Computed values

With optB86b-vdW, we obtain for Pd3Ca2Ge (space group R-3m) a density of electronic states g(E) within roughly 0.4 eV on either side of the Fermi level of 0.370 states/eV per atom.